First-principles data

compound & space group & theory & formation energy [eV/atom] \\
\hline
PbMn2Cl6 & P-31m & r²SCAN & -1.53 \\
Fe2CoNi9 & P4/mmm & GGA-PBEsol & -0.04 \\